Simulation summary

Sr3Ta4O12F2 [R-3m]
functional: hybrid DFT (HSE06)
calculated electronic band gap: 4.96 eV